Calculated properties

Crystal & Space group & Case & Functional & Result \\
\hline
triclinic SbAs2I9 & P1, no. 1 & - & r²SCAN+rVV10 & volume 38.7 Å³ per atom \\
rhombohedral Ni7Ir2Al8Si2 & R-3m, no. 166 & - & r²SCAN & bulk modulus 183 GPa \\
orthorhombic ZnBeS2 & Pmc2_1, no. 26 & - & r²SCAN & shear modulus 46 GPa; Young's modulus 117 GPa \\
Ga23Ge2As11P12 & P3m1 & no spin & HSE & density 4.69 g/cm³ \\
rhombohedral Sr4SnSi (0001) & R-3m, no. 166 & - & the study of adsorption in HSE06+D4 (starting from r²SCAN's structures) & adsorption energy of S by HSE06+D4 -1.97 eV \\
Hg2Zn5Al2Se6S4 & P-4m2 & - & r²SCAN+rVV10 & volume 23.1 Å³ per atom \\
tetragonal Zr2SbO3 & P4/nmm, no. 129 & - & r²SCAN & density 7.00 g/cm³; energy above competing phases 163 meV/atom; cohesive energy 6.54 eV/atom; states at Fermi level 0.20 per eV per atom \\
tetragonal Ag16PbBe8Ge7O32 & I-4, no. 82 & - & HSE & formation energy -1.31 eV per atom \\
monoclinic Sc2Ti2O7 & C2/m, no. 12 & - & HSE & volume 13.0 Å³ per atom \\
hexagonal Nd3BeAlS7 (10-11) & P6_3, no. 173 & - & r²SCAN & surface energy 0.66 J/m² \\
wurtzite AlP & P63mc & Mg on Al's site & the study of a defect (r²SCAN, against HSE06's band edges) & defect's formation energy in mid-gap, under the growth that favours it 0.48 eV \\
orthorhombic NiCd & Cmcm, no. 63 & - & r²SCAN & formation energy 0.12 eV per atom \\